The Al–vacancy pair in Si-I (charge -2, spin 1/2, about C2h symmetry, nucleus: Si with 3 Si at 2.35 to 2.41 Å and 1 Al at 2.70 Å, 3.62 Å from the atom with the most spin, mean of 2 alike) was studied in PBEsol on HSE06 geometries (remark: rough, as it's sensitive to the k-mesh; the isotropic part lacks core polarization), where its isotropic ²⁹Si hyperfine parameter A$_{iso}$ equals 8.24 MHz and its ²⁹Si anisotropic HFCC A$_{aniso}$ (A∥ = A$_{iso}$ + 2A_aniso) equals -0.01 MHz.